Measurements on CaGa2S4 (orthorhombic, Fddd) find a band gap of 4.2 eV. At the GGA-PBEsol level, CaGa₂S₄ (Cccm) shows a calculated bandgap of 2.5 eV.
At the GGA-PBEsol level, Na₂BiVO₆ (R3) shows a CBM effective mass of 0.86 m_e.